compound & symmetry & system & functional & result \\
\hline
tetragonal Cd₃Cu₄Rh & I4/mmm & - & MACE-MPA-0 (machine-learned potential) & bulk modulus 106 GPa \\
MnPd3Co3Pt & P4mm & - & PET-OMat-S (machine-learned potential) & volume 13.6 Å³/atom \\
cubic Cu₇Nb & Fm3̄m & - & DFT (LDA) & net moment 0.00 μB/atom \\
orthorhombic Ru₇Ti₂ & Fmmm & [001] axis strained uniaxially by +0.5% & optB88-vdW & density of states within about 0.2 eV of the Fermi level 1.280 states/eV per atom \\
tetragonal O₄TaTi & I4̄m2 & - & SCAN & theoretical band gap 0.00 eV \\
tetragonal Au₂GaSc₃ & P4/mmm & - & DFT-PBEsol & volume 18.7 Å³/atom \\
hexagonal In₂NSn & P6₃/mmc & - & DFT-PBEsol & volume 19.7 Å³/atom \\
orthorhombic Co₂LaNSi & Cmcm & lattice fixed to that of LaMn₂SiN & DFT-r2SCAN & density of states within about 0.2 eV of the Fermi level 0.631 states/eV per atom; spin polarisation near the Fermi level -20.50 % \\